{"compound": "Pt2Mo3Ta3", "space_group": "#155", "method": "r²SCAN", "remark": "doubtful", "mixing energy relative to Mo3Pt and Ta3Pt in the Pm-3n structure [meV atom⁻¹]": -58.73}